| formula | system | functional | length of the new aluminum–nitrogen bond in the reaction product [Å] |
|---|---|---|---|
| β-Si3N4(0001) with NH2 at 6.0 × 10¹⁴ cm⁻² and NH at 6.0 × 10¹⁴ cm⁻² | reaction Al-N-H* + AlCl3 → Al-N-AlCl2* + HCl (next cycle's ligand exchange; following N-H* + AlMe3 → N-AlMe2* + CH4 and then N-AlMe2* + NH3 → N-AlMe(NH2)* + CH4 and then N-AlMe(NH2)* + NH3 → N-Al(NH2)2* + CH4; the grafted Al is bonded to one N and two NH2 of the surface), cell area 1.50 nm² | r2SCAN+rVV10 | 1.79 |